Calculated properties

Crystal & Space group & System & Method & Remark & Lowest plasmon resonance energy (max-conductivity or avg. polarization) [eV] \\
\hline
InCa2N & Cmcm, no. 63 & wavelength: 633, thickness: 10 & r2SCAN+rVV10, for the best-conducting or the mean polarisation & above a zero of ε1 at 0.43 eV that is too damped to count & 11.19 \\
Sn2PdLi2 & P-3m1, no. 164 & wavelength: 633, thickness: 10 & PBEsol, for the best-conducting or the mean polarisation & above a zero of ε1 at 2.48 eV that is too damped to count & 13.10 \\
Cd5HgMg2Li2 & R-3m, no. 166 & - & r2SCAN, for the best-conducting or the mean polarisation & - & 8.75 \\
LiCaAu2 & Fm-3m & - & r2SCAN, for the best-conducting or the mean polarisation & above a zero of ε1 at 1.39 eV that is too damped to count & 11.20 \\
AlZn2Y2 & Immm, no. 71 & wavelength: 300, thickness: 10 & PBE, for the best-conducting or the mean polarisation & - & 12.84 \\
Sc2SCl2 & P-3m1, no. 164 & - & r2SCAN+rVV10, for the best-conducting or the mean polarisation & - & 2.88 \\
Sn2Pd2Mg & P-3m1, no. 164 & wavelength: 633, thickness: 10 & PBEsol, for the best-conducting or the mean polarisation & above a zero of ε1 at 1.34 eV that is too damped to count & 12.06 \\
Nb3KO7 & I-4m2, no. 119 & - & r2SCAN, for the best-conducting or the mean polarisation & - & 1.97 \\